hybrid DFT (HSE06) predicts that v_Ge (q = 0) (next to 6 Hf and 3 Ti) in Ge1 Hf1 Ti1 (space group #157) (27-atom cell) has a mean density of states in a window of roughly ±0.4 eV centred on EF of 0.459 states/eV per atom.

DFT (PBEsol) gives Au1 Sn2 (space group #15) a mean density of states in a window of roughly ±0.4 eV centred on EF of 0.423 states/eV per atom.

DFT (r2SCAN) predicts that Zn substituting for Au (12-fold site) in Au7Cu2 (space group P-62m) (1 in 21) (remark: doubtful) has a mean density of states in a window of roughly ±0.4 eV centred on EF of 0.287 states/eV per atom.

hybrid DFT (HSE06) predicts that Ge_Ir (q = 0) (site 1 of 3) in Ge3 Ir4 La2 Zn1 (space group #115) (30-atom cell) has a mean density of states in a window of roughly ±0.4 eV centred on EF of 0.454 states/eV per atom.